Simulation summary

orthorhombic Ir5RhAl6(010) surface (Cmmm, no. 65), 6.3 Å thick film; MS0 (remark: doubtful: it includes the strain energy of another functional's geometry); E_surf 2.37 J m⁻²
Ta2MoN3 (Pmc21), (010) surface, 8.9 Å film; PBEsol+DMFT; largest lasting magnetic moment of any d shell in the paramagnetic regime 0.103 μB; largest instantaneous d-shell magnetic moment 1.687 μB; quasiparticle mass enhancement 1/Z 1.030
FeCoSb4 (P2/m), (110) surface, 5.6 Å film; DFT (PBEsol); avg. NN distance r_NN 2.468 Å; distance between the top and bottom atomic planes of the slab 3.237 Å; closest atom–atom distance 2.443 Å
tetragonal Cu2CdGeTe4 (I-42m, no. 121), Sr substitutional on Cd, 1 out of 4; DFT (r2SCAN); lattice parameter along the a axis 6.292 Å; cell length c 11.88 Å; average nearest-neighbor distance at the 4-coordinate dopant site 3.111 Å; relative change in mean atomic volume 2.603 %